Computed values

the reaction H2O* → OH* + H* on Mo(321) precovered with 1.2 PhEt per nm², 1.67 nm² cell, PhEt: ethylbenzene by r2SCAN+rVV10//rev-vdW-DF2 (remark: not checked against measurements) → reaction energy with each species adsorbed separately -1.95 eV
OH-Si(111) (every atop Si site bearing one OH), etch step (*Si)3Si(OH) + HCl(g) → (*Si)2SiCl(OH) + *SiH (HCl breaking the Si-Si back bond), in-plane cell area of 1.15 nm² by transition-state theory on HSE06-D3(BJ)//r2SCAN+rVV10 (remark: r2SCAN+rVV10 missed its lab check on barriers; a higher saddle may lie on the way; a lower path may exist; the saddle covers only a later part of the step) → base-10 logarithm of the reaction rate in s⁻¹ per unoccupied site, starting from the gaseous reactant at 1 Torr and 25 °C -15.1, base-10 logarithm of the reaction rate in s⁻¹ per unoccupied site, starting from the gaseous reactant at 1 Torr and 250 °C -7.6, base-10 logarithm of the reaction rate in s⁻¹ per unoccupied site, starting from the gaseous reactant at 1 Torr and 600 °C -3.4, log10 of the rate constant in s⁻¹ for reaction from the adsorbed state at 25 °C -13.3, log10 of the rate constant in s⁻¹ for reaction from the adsorbed state at 250 °C -1.9, log10 of the rate constant in s⁻¹ for reaction from the adsorbed state at 600 °C 4.2
a single Ta adatom on Ru(0001) under 3% of biaxial compression by transition-state theory on PBEsol with r2SCAN+rVV10's prefactor (remark: not checked against measurements) → single-path hopping rate in the most favourable direction at 25 °C 5700 s⁻¹, single-path hopping rate in the most favourable direction at 100 °C 300000 s⁻¹, single-path hopping rate in the most favourable direction at 250 °C 2.8e+07 s⁻¹, single-path hopping rate in the most favourable direction at 400 °C 3.4e+08 s⁻¹
reactant complex of the gas-phase insertion ScCp2Cl + SiCl2 → Sc(SiCl3)Cp2, calculated as a singlet by ωB97M-V//ωB97X-D3(BJ) (remark: not checked against measurements) → relative enthalpy at 298 K (vs. separated reactants) -113.6 kJ/mol